According to the Bethe-Salpeter equation for an X-ray absorption spectrum (on r2SCAN's bands), (NO)(PF6) (space group R3) has a Bethe–Salpeter N 1s photoabsorption cross section at the lowest-energy peak of 17.3 Mb.